Simulation summary

According to transition-state theory on r²SCAN+rVV10 (no better than guessing on published processes), the initial uptake of (2,4-dimethylpentadienyl)(ethylcyclopentadienyl)ruthenium after the inhibitor aniline (100 Pa; a layer with a one-molecule gap in each cell wherever it stays) on pair of bare Ru(0001) and, as its reference, amorphous SiO2 with 4.1 OH/nm² (precursor partial pressure 10 Pa) (remark: this method missed its lab check on sticking probabilities; first steps on ideal surfaces, not a film's selectivity; one patch of a glass that a learned potential made; the slab has a lower form; this approach missed its lab check on selectivity; uptake on Ru(0001) may be too high; uptake on SiO2 is rough) has a log10[uptake rate on Ru(0001) / uptake rate on SiO2] at 250 °C of 7.1 and a log10[uptake rate on Ru(0001) / uptake rate on SiO2] at 350 °C of 5.8.